Computed values

According to DD-RSH-CAM, W on the Bi site in BiSbTe3 (space group No. 10) (chemically ordered alloy) (remark: this method missed its lab check) has an only stable charge of 0.00 e.
According to r²SCAN+rVV10 on rev-vdW-DF2 geometries, an ordered monolayer of the carboxylic acid C13H10O2 (R-COOH → RCOO* + ½ H2, R = biphenyl-4-yl) on bare RuAl(110) (3.19 molecules per nm², 2 per cell) (remark: this kind of calculation missed its lab check; r2SCAN+rVV10's magnetism here may be an artefact; such changes were mostly too negative) has a change in work function on coating of -1.04 eV.
According to r²SCAN+rVV10, one F atom on free-standing monolayer h-BN with a single-ring six-atom nanopore (remark: barely checked against measurements) has a binding energy (at its deepest site, against the free atom, positive if bound) of 5.57 eV, an energy relative to ½ F2 (at its deepest site) of -4.73 eV and an energy relative to an adatom on the pristine sheet (at its deepest site) of -3.94 eV.
At the HSE06 ΔSCF on r²SCAN geometries level, a Ga atom (neighbours O at 1.82, 1.85, 1.88 and 1.97 Å; nearest metal Ga at 2.82 Å; 2.32 Å from the defect) at an O vacancy (charge +2; the missing O was bonded to 4 Ga; nearest metals Ga at 2.1 Å, Ga at 2.1 Å, Ga at 2.3 Å, Ga at 2.4 Å and Ga at 3.1 Å) in amorphous Ga2O3 (remark: not checked against measurements; a learned potential made the glass; without the cell's charged background, about 0.2 eV higher per unit of positive charge) shows a core-level Ga 2p binding-energy shift (relative to its element's mean in the defect-free film) of 0.78 eV.
At the rev-vdW-DF2//r²SCAN+rVV10 level, the etch step (*Ge)2GeI2 → the surface without it + GeI2(g) (GeI2 leaving; once the site has reacted with 1 HI) on Ge(111) whose top-layer Ge atoms each carry one H (simulation cell with a 1.25 nm² cross-section parallel to the surface) (remark: not checked against measurements; the product is barely a minimum) shows a reaction energy (to the adsorbed products, before desorption) of 0.91 eV.
According to DFT-r2SCAN, N on S's site next to Ti on Mo's site in 2H-MoS2 (space group P63/mmc) (2H polytype, at the measured lattice, charge -1) has a Bader charge of Mo (mean over 2 atoms 2.4 Å from the defect's centre) of 1.40 e, a Bader charge of S (one atom 2.4 Å from the defect's centre) of -0.69 e, a Bader charge of S (mean over 2 atoms 2.7 Å from the defect's centre) of -0.72 e, a Bader charge of S (mean over 2 atoms 3.2 Å from the defect's centre) of -0.72 e, a Bader charge of Mo (mean over 2 atoms 3.4 Å from the defect's centre) of 1.26 e and a Bader charge of S (mean over 2 atoms 3.4 Å from the defect's centre) of -0.66 e.
According to PBEsol on rescaled r²SCAN geometries, a free-standing (111) slab, 1.24 nm thick, of copper (space group No. 225) (6 atomic layers thick, top surface covered by an ordered chlorine overlayer at 9 atoms nm⁻²) (remark: not checked against measurements; the adsorbed atoms are so close that they probably repel and overlap) has an adsorption energy per Cl atom (against ½ Cl2, negative if bound, without zero-point energy) of -0.96 eV.
At the r²SCAN+rVV10 level, Li on Mo's site in 2H-MoTe2 (space group P63/mmc) (remark: this charge state isn't settled) shows a distance from the Li atom to its nearest neighbour, Te (charge -1) of 2.68 Å, a displacement of the Li atom from the lattice site (charge -1) of 0.53 Å, a distance from the Li atom to its nearest neighbour, Te (charge -2) of 2.71 Å and a displacement of the Li atom from the lattice site (charge -2) of 0.30 Å.
According to DFT-HSE06, an interstitial Li atom next to a substitutional Pt impurity in diamond cubic silicon (space group No. 227) (charge -1, spin 1, about Cs symmetry, nucleus: Si with 1 Pt at 2.33 Å, 3 Si at 2.34 to 2.35 Å and 1 Li at 2.63 Å, 2.33 Å from the atom with the most spin) (remark: the ground state is unsure; sensitive to the k-mesh) has a net spin on the atom (in its Voronoi cell) of 0.124 electrons, a net s spin on the atom (in its PAW sphere) of 0.002 electrons, a net p spin on the atom (in its PAW sphere) of 0.030 electrons and a net d spin on the atom (in its PAW sphere) of 0.008 electrons.
According to DFT-HSE06, an O monovacancy next to Zr on the Hf site in polar orthorhombic hafnia (space group No. 29) (charge -1, spin 1/2, on the O site with 4 Hf at a mean 2.18 Å, about C1 symmetry, nucleus: Hf with 6 O at 2.05 to 2.22 Å, 3.22 Å from the atom with the most spin) (remark: hardly checked against measurements for such a metal; the electron may be partly the host's own; the orbital term is left out, and may be large; the isotropic part lacks core polarization) has an isotropic ¹⁷⁷Hf hyperfine coupling a of 1.26 MHz and an axial ¹⁷⁷Hf hyperfine coupling b (A∥ = a + 2b) of 4.40 MHz.
At the r²SCAN+rVV10 level, the reaction Bi(CH3)3(g) → Bi(CH3)2* + CH3* (dissociative adsorption; Bi(CH3)2 goes to the As atom and CH3 to the Ga atom) at two bonded surface atoms (bare Ga and bare As) on bare GaAs(110) surface (cell cross-section 1.35 nm² parallel to the surface) shows a zero-point correction to the activation barrier (from the adsorbed state) of -0.05 eV, a zero-point correction to the transition-state energy (relative to the separated reactants) of 0.00 eV, a zero-point correction to the adsorption energy before reaction of 0.04 eV and a zero-point correction to the reaction energy (from the separated reactants to the product) of 0.03 eV.
At the r²SCAN on HSE06 geometries level, a N monovacancy next to O on the N site in wurtzite gallium nitride (charge +1, spin 1/2, about Cs symmetry, nucleus: N with 4 Ga at 1.94 to 1.95 Å, 3.73 Å from the atom with the most spin, mean of 2 alike) (remark: in a test radical the isotropic part was over 25% off the all-electron value) shows an isotropic ¹⁴N hyperfine coupling a of 14.2 MHz and an axial ¹⁴N hyperfine coupling b (A∥ = a + 2b) of 1.51 MHz.